Simulation summary

[r2SCAN] PtSnS (space group Pca21, No. 29), (010) surface plane, S-terminated, with Pt beneath: E_surf = 0.6 J m⁻²
[r2SCAN] Gd2CoGe2 (space group C2/m, No. 12), (100) surface plane, terminated by a half-occupied layer of Gd2Ge2, with Ge beneath: E_surf = 1.3 J m⁻²
[r2SCAN] rhombohedral CuTi2S4, (0001) surface plane, terminated by a half-occupied layer of Ti, with Cu and 3 S beneath: E_surf = 0.8 J m⁻²
[r²SCAN+rVV10] wurtzite ZnTe, (21-30) surface plane, ZnTe-terminated, with ZnTe beneath: E_surf = 0.4 J m⁻² [measured: ZnTe (F-43m): surface energy 0.56 J/m² ((110) face, fracture energy, fracture experiments)]
[r2SCAN] La2IrAgZn (space group P21/m, No. 11), (10-1) surface plane, LaAg-terminated, with La beneath: E_surf = 0.7 J m⁻²
[r²SCAN+U] MgFeSi2O6 (space group C2/c), (110) surface, ending in O over Fe: E_surf = 0.9 J m⁻²
[r2SCAN] Sc5SbS4 (space group Immm, No. 71), (011) surface plane, terminated by a half-occupied layer of Sc, with S, Sc, S and Sc beneath: E_surf = 0.7 J m⁻²
[r2SCAN] Fe2Ga3 (space group P-3m1), (10-10) surface, ending in half a plane of Ga over FeGa: E_surf = 1.4 J m⁻²
[r2SCAN] CaCu2Si2 (space group I4/mmm, No. 139), (001) surface plane, terminated by a half-occupied layer of Ca, with Si beneath: E_surf = 1.6 J m⁻²
[r2SCAN] NbSiP (space group P4/nmm, No. 129), (100) surface plane, terminated by a half-occupied layer of NbSiP, with NbSiP beneath: E_surf = 2.1 J m⁻²
[r2SCAN] YRh2B2C (space group I4/mmm), (112) surface, ending in B over YRh2C: E_surf = 1.7 J m⁻²
[r2SCAN] La2CuSbS5 (space group Ima2, No. 46), (100) surface plane, terminated by a half-occupied layer of LaSbS, with 2 S beneath: E_surf = 0.7 J m⁻²